An I atom (bonded to Ga; accepting an H bond from O; one of 3 alike) of intact adsorbed GaI3 on hydroxylated α-cristobalite SiO<sub>2</sub>(101) (single silanols, 4.9 OH/nm²) (at a coverage of 0.61/nm²) was studied in r2SCAN+rVV10, where its bond length I-Ga equals 2.51 Å, its hydrogen-bond length from H to its acceptor (accepted from O) equals 2.77 Å and its height above the adsorbate-free surface's top heavy atom equals 1.9 Å.